Simulation summary

- SmCdB5O10 (P21/c, monoclinic): DFT-r2SCAN hole mass (at 20° from the normal to the bc plane) 7.8 m_e, hole mass (along b) 9.7 m_e, hole mass (along [10−1]) 15 m_e
- Na2SrTa2O7 (I4/mmm, tetragonal): DFT-r2SCAN hole mass (in the ab plane) 2.7 m_e, hole mass (along c) 7.7 m_e
- CsIrPbH6 (P3m1, trigonal): DFT-r2SCAN hole mass (in the ab plane) 5.0 m_e, hole mass (along c) 3.0 m_e
- CsYFeS3 (P21/m): r²SCAN+rVV10 hole mass (along b) 4.6 m_e